crystal & symmetry & system & method & remark & result \\
\hline
InBSb2 & P3m1 & (11-20) surface, 8.1 Å film & PBEsol & - & ionization energy 4.43 eV \\
Sc4PN3 & Pm-3m & - & r²SCAN & - & bulk modulus 160 GPa \\
Pd3Cu(0001) surface & P63/mmc, no. 194 & thickness t = 11.1 Å & r²SCAN & - & work function 5.14 eV \\
HfZrBiSb & P-3m1, no. 164 & - & PBEsol & - & density of states within about 0.2 eV of the Fermi level 0.331 states/eV per atom; shear modulus (Hill average) 43.12 GPa; Young's modulus (Hill average) 112.8 GPa; elastic constant C11 126.2 GPa; elastic constant C12 77.60 GPa; elastic constant C13 85.00 GPa \\
Hf3Zr3VBi2 & P31m, no. 157 & - & HSEsol & doubtful: the average over energy may be far from the value at the Fermi level itself, and can even change the other way & density of states within about 0.4 eV of the Fermi level 0.600 states/eV per atom \\
H2HgNCl & Pmma, no. 51 & neutral native N interstitial, simulation box of 40 atoms & GW (G0W0 from r2SCAN) & doubtful & calculated widest gap near the Fermi level 2.894 eV \\
Pd2AuCu3 & P4/mmm, no. 123 & Fe incorporated on the Pd sublattice, 1 out of 8 & r²SCAN & - & lattice constant a 3.061 Å; lattice constant c 8.683 Å; mean distance from the doped site to its 14 nearest neighbours 2.741 Å; change in volume per atom -0.431 % \\
Zr6TiBi2 & P31m, no. 157 & neutral Bi vacancy, simulation box of 27 atoms & r²SCAN & - & mean outward shift of the defect site's first shell of neighbours -0.084 Å; largest shift of a host atom 0.350 Å \\
La2Pd2Te(100) surface & P4/mbm, no. 127 & thickness t = 7.8 Å & PBEsol & - & density of states within about 0.2 eV of the Fermi level 0.649 states/eV per atom \\
TiRh7 & Fm-3m & neutral Rh-on-Ti antisite, 32-atom cell, Ti-rich & PBEsol & doubtful & formation energy 3.26 eV \\
Sr3Pt & P6322, no. 182 & - & r²SCAN & - & formation energy -0.58 eV per atom \\
ZrGeO4(010) surface & P21/c, no. 14 & thickness t = 4.7 Å & r²SCAN & - & electron affinity 4.34 eV \\
ZnSnO3(010) surface & Pnc2, no. 30 & thickness t = 15.6 Å & HSE06 & - & surface energy 1.20 J/m² \\
CaLaCo4P4 & P4/mmm, no. 123 & - & HSE06 & - & magnetic moment 0.36 μB per atom \\
Sr2PdAu5Ga2 & P4mm & - & LDA & doubtful: it includes the strain energy of another functional's geometry & formation energy -0.56 eV per atom \\
CdIn4Sb4S & Cm, no. 8 & Ge incorporated on the Sb sublattice (site 4 of 4), 1 out of 12 & PBEsol & - & calculated gap between filled and empty levels 0.000 eV \\
CaPd4Al6 & P-6m2, no. 187 & Ni incorporated on the Pd sublattice (9-fold site), 1 out of 12 & mBEEF & doubtful: it includes the strain energy of another functional's geometry & substitution energy 0.56 eV \\
K2CdGeSe4 & I-42m & (001) surface, 16.9 Å film & r²SCAN & - & electron affinity 5.35 eV \\
TiAlNb2C4(010) surface & C2/m, no. 12 & thickness t = 6.2 Å & PBEsol & - & density of states within about 0.2 eV of the Fermi level 0.383 states/eV per atom \\
IrRhZnSi & F-43m, no. 216 & - & r2SCAN+D3(BJ)+SOC & - & density of states within about 0.2 eV of the Fermi level 0.420 states/eV per atom; mean Fermi velocity 3.931 10⁵ m/s \\
Ti6Al2O & Fm-3m & Pb substituting for Ti, 1 in 24 & TM & doubtful: it includes the strain energy of another functional's geometry & substitution energy 2.72 eV \\
NbVO5 & P4/nmm, no. 129 & - & r²SCAN & doubtful & electron effective mass 0.98 electron masses \\
CaMg2Cu2 & P-1, no. 2 & - & HSE12s & - & calculated band gap 0.00 eV \\
LaGaSe2(110) surface & Pmc21, no. 26 & thickness t = 10.2 Å & HSE06 & - & surface energy 0.64 J/m² \\
Ti4Nb2CN5 & C2/m, no. 12 & - & r2SCAN+D3(BJ) & - & calculated band gap 0.00 eV \\
As2S2Se & P21/c, no. 14 & - & r2SCAN+D3(BJ) & doubtful & hole mass (harmonic mean over directions) 0.706 m_e \\
AgAl3As2Se2 & P-4m2 & Ge substituting for As, 1 in 8 & r²SCAN & - & lattice constant a 3.982 Å; lattice constant c 12.03 Å; mean distance from the doped site to its 4 nearest neighbours 2.446 Å; change in volume per atom 0.181 % \\
Si4C & C2/m, no. 12 & neutral C vacancy, simulation box of 30 atoms & SCAN+rVV10 & - & density of states within about 0.4 eV of the Fermi level 0.149 states/eV per atom \\
AmCl3 & P63/m & (0001) surface, 8.2 Å film & r²SCAN & doubtful: it includes the strain energy of another functional's geometry & surface energy 0.23 J/m² \\
Ba6NO3F2 & C2/m & neutral Ba vacancy (site 2 of 2), 36-atom cell, from the pure elements & r²SCAN & - & formation energy 0.72 eV \\
Ca2CoNiN2 & Pmmm & Os substituting for Co, 1 in 4 & HSE06 & doubtful: the cell isn't fully relaxed & density of states within about 0.4 eV of the Fermi level 0.102 states/eV per atom; spin polarisation near the Fermi level -97.72 %; net spin moment of the cell 9 μB; largest spin moment on one atom 1.906 μB \\
CrIr3 & Pm-3m & - & BLYP & - & magnetic moment 0.30 μB per atom \\